Simulation summary

At the DFT (r2SCAN) level, SnIrTm in P-62m shows an average Bader volume per Tm atom of 14.8 Å³, an average Bader volume per Ir atom of 25.7 Å³ and an average Bader volume per Sn atom of 20.7 Å³. At the r²SCAN+U level, Cs2V4O9 in P42/m shows an average Bader volume per Cs atom of 34.8 Å³, an average Bader volume per V atom of 8.1 Å³ and an average Bader volume per O atom of 16.6 Å³. According to r²SCAN+U, spinel ZFO has an average Bader volume per Zn atom of 10.8 Å³, an average Bader volume per Fe atom of 7.5 Å³ and an average Bader volume per O atom of 12.4 Å³. At the DFT (r2SCAN) level, Al5InLa5 in P-6m2 shows an average Bader volume per La atom of 26.5 Å³, an average Bader volume per In atom of 43.2 Å³ and an average Bader volume per Al atom of 23.4 Å³.